Calculated properties

compound, system, functional, remark, "ε(+2/+1) − E_VBM, ZnO [eV]"
O vacancy with 2 N in place of 2 O beside it near the interface of amorphous Al2O3 on ZnO(11-20), "a-Al2O3 side of interface 1, d = 0.5 Å", TASK, one site in one model; one charge is only metastable; a nearby site is lower; a lower state of another sort isn't counted; the same calculation in HSE06 missed its lab check, -1.10